Si vacancy near the heterointerface of Si0.75Ge0.25 coherently grown on Si(001), 2.0 Å on the Si side of interface 1, site bonded to 4 Si atoms; HISS (remark: one site in one model; a nearby site is lower; a lower state of another sort isn't counted; the same calculation in HSE06 missed its lab check); trap energy ET − EV for the +1/0 transition, with respect to the Si0.75Ge0.25 valence band: 0.17 eV; trap energy ET − EV for the 0/-1 transition, with respect to the Si0.75Ge0.25 valence band: 0.59 eV; trap energy ET − EV for the -1/-2 transition, with respect to the Si0.75Ge0.25 valence band: 0.93 eV